compound; system; method; remark; change in the ferromagnetic slab's spin magnetic moment on monolayer formation [μB per molecule]
unmodified cobalt (0001); ordered monolayer of the amine C4H11N (R-NH2 → RNH2*, R = butyl), packing density 5.44 molecules/nm², 2 per supercell; BEEF-vdW on rev-vdW-DF2 geometries; "not checked against measurements; uncertain by about 0.2 μB"; -0.2